DFT results

Crystal; Space group; Case; Functional; Remark; Result
Nb4CoAs; P4/mcc; -; DFT-HSE06; doubtful: it includes the strain energy of another functional's geometry; energy of formation -0.29 eV per atom
Hf5Ru6Sn; Immm; -; DFT-r2SCAN; -; "lattice constant a 4.555 Å; lattice constant b 6.452 Å; lattice constant c 13.69 Å"
Ag3AuSn; Cm; -; PET-OMat-S (machine-learned potential); -; volume 19.1 Å³ per atom
Ba6Se4S; C2/m; -; SOGGA11; -; energy of formation -1.77 eV per atom
Ni2PtAgCu4; Pmm2; -; r2SCAN+rVV10; -; energy of formation 0.04 eV per atom
Ni5GeAs2; -; (001) film, about 11 Å thick (on the ordered crystal's own axes); DFT-HSE06; -; density of states within about 0.2 eV of the Fermi level 0.354 states/eV per atom
YCu3O4; Pm-3n; P(O), 1/16 substitution; DFT-HSE06; -; substitution energy 3.47 eV
D019 Ni3In; -; Nb(In), 1/6 substitution; DFT-r2SCAN; doubtful: it includes the strain energy of another functional's geometry; substitution energy -0.82 eV